Simulation summary

orthorhombic GaNi4Sc [Cmmm] by DFT (r2SCAN) → heat of formation -0.4 eV/atom
orthorhombic PbSnGe4 [Imm2] by hybrid DFT (HSE06) → heat of formation 0.1 eV/atom